Simulation summary

Na2AgP in Cmcm by PBEsol -> aggregate shear-wave velocity VS 2.231 km s⁻¹, θD from the mean sound velocity 267.3 K
La₆Sb₂BiAs₃ in C2 by PET-OMat-S (machine-learned potential) -> aggregate shear-wave velocity VS 2.174 km s⁻¹, θD from the mean sound velocity 225.2 K
Na₂Ga₂OSe₃ in C2 by HISS -> aggregate shear-wave velocity VS 2.008 km s⁻¹, θD from the mean sound velocity 238.0 K
ZrTi7C2N2 in Imm2 by PET-MAD-S 1.6 (machine-learned potential) -> aggregate shear-wave velocity VS 4.166 km s⁻¹, θD from the mean sound velocity 586.8 K